Simulation summary

formula; symmetry; system; method; calculated bandgap energy [eV]; observed
2H-vanadium(IV) telluride; -; -; r²SCAN-L; 0.00; -
TaBaO3; No. 221; on the lattice of BaScO3; vdW-DF-cx; 0.00; -
AlCuMg; No. 63; -; HSE06; 0.00; -
VIrGe; F-43m; on the lattice of VCoGe; HSE06; 1.08; -
CGSe (CuGaSe2); No. 121; -; r²SCAN+D4; 1.47; CuGaSe2 (chalcopyrite, I-42d): band gap = 1.73 eV (low temperature)
Ag4Cl3Br; I-42m; -1.5% uniaxial strain along [001]; PBEsol; 0.98; -
Cd3MgS4; No. 121; -; LDA; 1.34; -
Nb2PtAu; I4/mmm; -; N12; 0.00; -
elemental fluorine (F); No. 14; -; PBEsol0; 6.40; -
SrCaCd4O6; C2; -; M05; 3.14; -
Ga4SrBaO8; No. 162; -; r2SCAN; 3.49; -
Tl2TeCl2Br4; No. 87; -; LDA; 1.90; -
PtY2P; No. 38; -; PBEsol; 0.00; -
Al2In2PSb2As; No. 25; -; HSE06; 0.87; -
Ga2NiRh3; No. 164; +2.25% shear strain between [0001] and [11-20]; LDA (VWN); 0.00; -
CuNi2PdSc4; No. 166; +4.5% shear strain between [0001] and [1-100]; PBEsol; 0.00; -